Simulation summary

Q: What does r²SCAN with HSE06 band edges give for Li on Cu's site in Cu2O [Pn-3m] (with the pure elements as reservoirs) (remark: not checked against measurements)?
A: The formation energy for EF in the middle of the band gap is -2.10 eV and the most stable charge state with the Fermi level at midgap is 0.00 e.

Q: What does r²SCAN+rVV10//rev-vdW-DF2 give for the reaction Mo((CH3)3CN)* → Mo(CH3C(CH2)(CH3)N)* + H* on Mo(111) (remark: this method puts whole depositions too far uphill)?
A: The ΔE_rxn (species adsorbed separately) is -0.18 eV.

Q: What does r²SCAN+rVV10 give for one H2 molecule in vitreous TiO2 (static, min.-energy site, 1 cell, d(center–nearest atom) = 2.29 Å in pristine glass, min. contact d(H···O) = 2.23 Å) (remark: a learned potential made the glass)?
A: The harmonic vibrational frequency of the guest's highest mode with the glass atoms frozen is 4370 cm⁻¹, the 2nd highest harmonic vibrational wavenumber of the guest in the rigid glass is 600 cm⁻¹, the harmonic wavenumber ν̃ of the 3rd highest guest mode in a rigid glass matrix is 520 cm⁻¹, the harmonic vibrational frequency of the guest's 4th highest mode with the glass atoms frozen is 450 cm⁻¹, the harmonic vibrational frequency of the guest's 5th highest mode with the glass atoms frozen is 370 cm⁻¹ and the harmonic vibrational frequency of the guest's 6th highest mode with the glass atoms frozen is 280 cm⁻¹.

Q: What does rev-vdW-DF2 give for CH3NCH2* → CH2NCH2* + H* on the Si-terminated tetragonal MoSi2(112) surface (remark: this method missed its lab check)?
A: The activation energy (Ea) relative to the adsorbed reactant state is 0.70 eV and the ETS relative to the gas-phase reactant is -0.94 eV.

Task: estimate the optB88-vdW//r²SCAN+rVV10 result for the reaction O-H* + HfCp(NMe2)3 → O-Hf(C5H5)(NMe2)2* + HNMe2 (HfCp(NMe2)3 = (cyclopentadienyl)tris(dimethylamido)hafnium) at a full inhibitor layer of bis(dimethylamino)dimethylsilane (bound by SiMe2(NMe2)2 + H* → SiC4H12N* + C2H7N; 1.7 per nm²) on a-HfO2 (6.7 OH/nm²) (in-plane cell area 1.19 nm²) (remark: not checked against measurements; one patch of a glass that a learned potential made).
Answer: apparent barrier (transition state vs. separated reactants) 1.03 eV, reaction barrier from the adsorbed state 2.04 eV and transition-state destabilization by the inhibitor (positive if raised), inhibited minus uninhibited surface at their respective best sites 2.77 eV

Task: estimate the DFT-HSE06 result for an N atom (bonded to 2 Si at 1.64 to 1.65 Å with an angle of 137°; 3.0 Å from the defect's centre; 3.7 Å into the amorphous Si3N4 from the interface at the N face (000-1) of Al0.25Ga0.75N) at an N vacancy (charge -1; 1.8 Å into the amorphous Si3N4 from the interface at the N face (000-1) of Al0.25Ga0.75N) in a stack of Si3N4 on the polar faces of Al0.25Ga0.75N (remark: one small model of the interface).
Answer: nitrogen partial atomic charge (IAO scheme, ground state) -1.17 e

Q: What does PBEsol + harmonic transition-state theory on rescaled r²SCAN geometries and vibrations give for P_i diffusion in Ir [Fm-3m, #225] (p(P2) = 1 bar, dilute-solution approximation, compound formation neglected) (remark: not checked against measurements; the small cell strains the interstitial, raising its energy; the small cell strains the saddle, raising its energy)?
A: The log₁₀[Φ/(atoms m⁻¹ s⁻¹)] at 100 °C is -46.0, the log₁₀[Φ/(atoms m⁻¹ s⁻¹)] at 400 °C is -17.7 and the log₁₀[Φ/(atoms m⁻¹ s⁻¹)] at 800 °C is -4.5.

Q: What does LAK on r²SCAN geometries give for a Zn atom (bonded to 4 O; 3.15 Å from the defect) at an O vacancy holding two H (charge 0; as two H on metals; the missing O was bonded to 2 In and 2 Zn; nearest metals Zn at 1.9 Å, Zn at 2.3 Å, In at 2.4 Å, In at 2.6 Å and Zn at 2.7 Å) in amorphous In-Zn oxide (In:Zn = 1:3) (remark: such values missed their lab check; a learned potential made the glass; includes a lasting rearrangement of the glass)?
A: The ⁶⁷Zn quadrupole coupling constant (C_Q) is 20.8 MHz.

Q: What does DFT-r2SCAN give for wurtzite Al0.75Sc0.25N alloyed with Y at 8.33% of the cation sites ((0001) thin film under -3% biaxial strain, one quasirandom Al32Sc12Y4N48 supercell, monodomain state) (remark: the same calculation in r2SCAN+rVV10 missed its lab check)?
A: The effective d33 of a film clamped by its substrate, along the film normal is 5.45 pm/V.

Task: estimate the r²SCAN+rVV10 result for aluminum at an interstitial site (Al_i) in zinc blende InAs [F-43m, #216] (remark: this charge state isn't settled).
Answer: Bader charge of the Al atom in charge state +3 2.00 e

Q: What does HISS give for Cl_O in a-InGaZnO4 (original O-site coordination: 1 Zn + 3 In at 1.97, 2.06, 2.20 and 2.21 Å, respectively) (remark: a learned potential made the glass; not checked against measurements; one site in one model)?
A: The O vacancy filling energy relative to ½Cl2 (q = 0 empty, q = +1 filled, EF at the CBM, negative if exothermic) is -1.05 eV and the O vacancy filling energy relative to ½Cl2 (q = +2 empty, q = +1 filled, EF at the CBM, negative if exothermic) is -2.63 eV.

Q: What does DFT-r2SCAN give for the fluorine-aluminum pair (F_i–Al_Ga) in wurtzite GaN [P63mc, #186] (charge +1, Cs symmetry, local vibrational mode: the 6th highest of 7, in a phonon gap)?
A: The fractional contribution of the defect's aluminum atom to the kinetic energy of the mode is 0.46, the KE(N)/KE(mode) for N at 1.85 Å from defect Al (higher ratio of 2 such atoms) is 0.08, the proportion of the vibrational mode's kinetic energy carried by an N neighbour 1.85 Å away from the Al of the defect (lesser share of 2 such neighbours) is 0.08, the modal KE fraction (nearby Ga, higher value of 2) is 0.07, the modal KE fraction (nearby Ga, lower value of 2) is 0.07 and the angle between the c axis and the displacement of the defect Al atom is 89 deg.

Q: What does ωB97M-V/SMD//B3LYP-D4 give for the aqueous cleavage of the Si-O bond of Si(NHSiH3)2(OH)-OSiH3 (a cluster model of silicon oxynitride) by water (3 further explicit waters, in pure water, associative path) (remark: this method missed its lab check)?
A: The contribution of the gas-phase electronic energy to Δ‡G at T = 25 °C is 15.6 kJ mol⁻¹, the continuum solvation contribution to the Gibbs energy of activation at 25 °C is -3.6 kJ mol⁻¹, the ZPE part of the Gibbs barrier (25 °C) is 17.6 kJ mol⁻¹, the thermal enthalpy part of the Gibbs energy barrier at 25 °C is -8.7 kJ mol⁻¹ and the entropic component of the activation free energy (−TΔS, 25 °C) is 66.2 kJ mol⁻¹.

Q: What does HSE06 on r²SCAN+rVV10 geometries give for B-doped, O-deficient anatase TiO2 (2 B_Ti + 1 V_O in 12 f.u.) (lowest in energy of the arrangements tried, cell shape and volume relaxed, space group P1) (remark: not checked against measurements)?
A: The calculated band gap is 4.02 eV.

Task: estimate the transition-state theory on optB88-vdW//r²SCAN+rVV10 result for the reaction ZrCl4 → ZrCl3* + Cl* at a full inhibitor layer of butanethiol (bound by BuSH → C4H9* + S* + ½ H2; 2.7 per nm²) on clean tungsten (110) surface (A = 1.48 nm², P = 10 Pa) (remark: not checked against measurements; from a constrained structure, not a true saddle; the inhibitors move aside, over an unknown barrier; the product can fall back, so it assumes a further step that takes 1 s; the top may be a constrained point on the way into the layer; with estimated vibrations).
Answer: base-10 logarithm of the per-site net rate in s⁻¹ at 150 °C, assuming no competing reactions -3.5, base-10 logarithm of the per-site net rate in s⁻¹ at 250 °C, assuming no competing reactions -5.3 and base-10 logarithm of the per-site net rate in s⁻¹ at 350 °C, assuming no competing reactions -6.6

Task: estimate the r²SCAN+rVV10 result for tetragonal P42/nmc Hf0.5Zr0.5O2 with Ti substituting 6.25% of the cations (zero stress, one Hf15Zr15Ti2O64 special quasirandom structure (SQS)).
Answer: ECN of Ti 4.3, d_mean(Ti), bond length 1.893 Å, ECN of Hf 6.4, d_mean(Hf), bond length 2.126 Å, ECN of Zr 6.6 and d_mean(Zr), bond length 2.148 Å

Q: What does DFT-r2SCAN give for an O atom (bonded to 2 In and 2 Zn; 2.80 Å from the defect) at an O vacancy (charge 0; the missing O was bonded to 1 Ga and 2 Zn; nearest metals Zn at 1.5 Å, Ga at 1.6 Å, Zn at 1.8 Å, Zn at 3.4 Å and In at 3.6 Å) in amorphous InGaZnO_x (In/Ga/Zn molar ratio 1/1/4) (remark: not checked against measurements; a learned potential made the glass; with the core hole its sign may differ)?
A: The initial-state O 1s core-level binding energy shift relative to the O average in the defect-free film is 0.21 eV and the O 1s binding energy shift without final-state effects, relative to the same atom in the absence of the defect is 0.10 eV.

Q: What does PBEsol ΔSCF on HSE06 geometries give for a Si atom (bonded to 4 Si at 2.35 to 2.36 Å; 3.0 Å from the defect's centre; 6.5 Å into the Si from the interface) at interstitial H (charge +1; 7.6 Å into the Si from the interface) in a stack of Si(110) with an overlayer of SiO2 (remark: atoms' shifts narrowly missed their lab check; one small model of the interface; the frozen core made Si's shifts 12% too large in test molecules)?
A: The Si 2p core-level shift relative to the same atom in the defect-free structure is 0.34 eV, the initial-state contribution to the Si 2p core-level shift relative to the same atom without the defect is 0.35 eV and the screening part of the defect-induced Si 2p core-level shift (same atom, with vs. without the defect) is -0.01 eV.

Q: What does ωB97M-V//ωB97X-D3(BJ) give for the gas-phase reaction CF3CH2⁻ → CF3 + CH2⁻ (parent molecule: 2,2,2-trifluoroethyl radical) (remark: not checked against measurements)?
A: The dissociation energy (T = 0 K) is 5.48 eV.

Task: estimate the ωB97M-V/C-PCM//B3LYP-D4 result for the aqueous cleavage of the Ge-F bond of [GeF5-F]²⁻ by water (helped by HF) (dissociative reaction path, 1 M etchant, 3 added explicit waters) (remark: this method missed its lab check; continuum solvation is poor at so high a charge).
Answer: Gibbs free energy of association of the separated reactants into the reactant complex at 25 °C 10.4 kJ mol⁻¹, Gibbs energy of the first transition state relative to the separated reactants (Ge-F breaks and H transfer, 25 °C) 88.3 kJ/mol, intermediate-state free energy ΔG measured from the separate reactants at 25 °C (bond ruptured, nothing bound in its place) 80.8 kJ mol⁻¹ and relative Gibbs energy of the post-reaction complex (25 °C, separated reactants as zero) 25.2 kJ mol⁻¹

Task: estimate the r²SCAN+rVV10 result for SiMe2(NMe2)2 adsorbed on TiN(111), with a full layer of NH in the places of the next N (coverage 1.08 per nm², intact) (remark: an idealized termination).
Answer: shortest nonbonded H···H distance between adsorbate and surface 2.02 Å and largest-magnitude change in Si-N bond length on adsorption (signed) 0.014 Å

Q: What does r²SCAN on r²SCAN+rVV10 geometries give for an N atom (in C6H6N; bonded to H and C, and to 2 Co of the surface) of the adsorbed product of the step aniline → NHPh* + H* (aniline dissociates at a bond to H) on adsorbate-free Co(0001) (coverage 1.19 × 10¹⁴ cm⁻²) (remark: the product may have lower forms)?
A: The ground-state QTAIM charge of N is -1.24 e, the Bader charge of N with the core hole (hole charge included) is -1.23 e and the increase in the adsorbate's Bader electron population with the core hole (an overestimate of the charge transfer) is 0.71.

Task: estimate the rev-vdW-DF2 result for Cr_Mo in free-standing monolayer 2H-MoTe2.
Answer: stable charge state at midgap Fermi level 0.00 e

Task: estimate the scalar-relativistic r²SCAN result for an isolated pair of neutral He and N atoms (lowest electronic state found).
Answer: HOMO energy at 2 Å -8.49 eV, HOMO energy at 2.2 Å -8.68 eV, HOMO energy at 2.4 Å -8.78 eV and HOMO energy at 2.6 Å -8.83 eV